{"formula": "H atom transfer from adsorbed SiHF3 to the Si-terminated (112) surface of tetragonal MoSi2, leaving SiF3*", "xc": "r2SCAN+rVV10//rev-vdW-DF2", "remark": "the same calculation in rev-vdW-DF2 missed its lab check", "reaction barrier measured from the adsorbed reactant [eV]": 0.72, "energy of the activated complex relative to the reactant in the gas phase [eV]": 0.45}
{"formula": "a-InGaZnO4 at a low density of 4.75 g/cm³", "case": "Zn atom (bonded to 4 O; 3.83 Å from the defect) at interstitial H (charge -1; as H on metal; nearest metals Ga at 1.6 Å, In at 2.6 Å, Zn at 2.7 Å, In at 3.4 Å and Ga at 3.6 Å)", "xc": "LAK on r2SCAN geometries", "remark": "such values missed their lab check; a learned potential made the glass; usually not the lowest form at this charge", "electric quadrupole interaction constant C_Q(⁶⁷Zn) [MHz]": 24.3}
{"formula": "[Ta(HPO4)(OH)4(H2O)]- in aqueous media", "case": "octahedral, singlet, ligand bound by 1 phosphoryl O, protonated at phosphoryl O; ligand, in any protonation state: phosphate", "xc": "B3LYP-D4/C-PCM with 12 explicit outer waters", "d_av(Ta–O_phosphoryl) [angstrom]": 2.032, "average tantalum–hydroxide bond distance [angstrom]": 1.953, "⟨r(Ta–OH2)⟩ [angstrom]": 2.307, "total number of HBs donated to the outer solvating waters": 4, "number of hydrogen bonds accepted from outer-sphere water molecules": 8}
{"formula": "monoclinic ZrO2", "sg": "P21/c, #14", "case": "rhodium-for-zirconium substitution (Rh_Zr), total magnetic moment 1 μB for q = -4 and 0 μB for q = -5, metastable configuration at q = -5", "xc": "HISS", "remark": "one charge is never the lowest (negative U); it has rearranged away from the named sites; a lower electronic state was found; such values missed their lab check", "vertical photoionization energy for electron emission from charge state -5 [eV]": 1.64}